CuIrCa2N2 (Pmmm); HSE06 hybrid DFT; energy of formation: -0.56 eV/atom